Calculated properties

At the DD-PBE0 on HSE06 geometries level, the point defect P_N in β-Si3N4 (charge -1, spin 1/2, on the N site with 3 Si at a mean 1.74 Å, about C1 symmetry, nucleus: Si with 4 N at 1.70 to 1.74 Å, 3.19 Å from the atom with the most spin) (remark: this charge is never the stable one) shows a spin density integrated over the atom's Voronoi cell of 0.034 electrons.

At the r2SCAN on HSE06 geometries level, the N_O-F_O associate in monoclinic HfO2 (charge +1, spin 1/2, on the O site with 3 Hf at a mean 2.08 Å and the O site with 3 Hf at a mean 2.08 Å, about C1 symmetry, nucleus: Hf with 6 O at 2.03 to 2.24 Å and 1 N at 2.18 Å, 2.18 Å from the atom with the most spin) (remark: this charge is never the stable one) shows a spin density integrated over the atom's Voronoi cell of -0.009 electrons.

At the DD-PBE0 on HSE06 geometries level, Ge on Si's site next to a vacancy of Si in diamond cubic Si (space group Fd-3m) (charge -1, spin 3/2, about C3v symmetry, nucleus: Ge with 3 Si at 2.44 Å, part of the defect, 3.43 Å from the atom with the most spin) (remark: the ground state is unsure) shows a spin density integrated over the atom's Voronoi cell of 0.279 electrons.

According to hybrid DFT (HSE06), a vacancy of C next to a vacancy of Si in 4H-SiC (space group P63mc) (4H polytype, charge -1, spin 1/2, on the quasi-cubic site of C and the quasi-cubic site of Si, about Cs symmetry, nucleus: Si with 4 C at 1.78 to 1.91 Å, 3.69 Å from the atom with the most spin, mean of 2 alike) has a spin density integrated over the atom's Voronoi cell of -0.001 electrons, a p-projected spin magnetization within the atom's PAW sphere of -0.001 electrons and a d-orbital spin population in the atom's PAW sphere of 0.001 electrons.

At the hybrid DFT (HSE06) level, interstitial Na in alpha-quartz SiO2 (space group P3221) (charge 0, spin 1/2, about C1 symmetry, nucleus: Si with 4 O at 1.69 to 1.76 Å, with the most spin) (remark: this charge is never the stable one) shows a spin density integrated over the atom's Voronoi cell of 0.575 electrons, a s-projected spin magnetization within the atom's PAW sphere of 0.121 electrons, a p-projected spin magnetization within the atom's PAW sphere of 0.118 electrons and a d-orbital spin population in the atom's PAW sphere of 0.028 electrons.

At the r2SCAN on HSE06 geometries level, the point defect C_N in Si2N2O (space group Cmc21) (charge 0, spin 1/2, about C1 symmetry, nucleus: C with 3 Si at 1.80 to 1.81 Å, part of the defect and with the most spin) shows a spin density integrated over the atom's Voronoi cell of 0.788 electrons.